{"compound": "As4AuSn5", "space_group": "I4/mmm, tetragonal", "method": "r2SCAN+rVV10", "net magnetic moment μ [μ_B/atom]": 0.00}
{"compound": "LiO4SiY", "space_group": "P21/c, monoclinic", "method": "r2SCAN", "V/N [Å³/atom]": 11.8}
{"compound": "Mg2SSe2Zn", "space_group": "Cmc21, orthorhombic", "method": "r2SCAN", "density ρ [g/cm^3]": 3.53, "E_hull (compound itself excluded from the hull) [meV/atom]": 30, "cohesive energy Ec [eV atom⁻¹]": 3.45}
{"compound": "GaSr2", "space_group": "Pnma, orthorhombic", "system": "(001) facet", "method": "PBEsol", "E_vac − EF [eV]": 2.56}
{"compound": "BaLaO", "space_group": "P4/nmm, tetragonal", "method": "PBEsol", "B0 [GPa]": 20}
{"compound": "Ti4V3", "space_group": "P21/m, monoclinic", "system": "(20-1) facet", "method": "r2SCAN", "specific surface energy [J/m^2]": 2.17}
{"compound": "GaIrO4", "space_group": "Cmmm", "method": "r2SCAN", "V/N [Å³/atom]": 10.4}
{"compound": "InZn2Zr", "space_group": "P4/mmm, tetragonal", "method": "r2SCAN", "V/N [Å³/atom]": 18.1}